Formula	Case	Method	Remark	Stable charge across the gap of amorphous La2O3 [e]
missing O atom near the interface of amorphous La2O3 with amorphous SiO2	z = 6.0 Å into amorphous SiO2, with z = 0 at interface 1	TASK	one site in one model; shallow levels aren't counted	0.00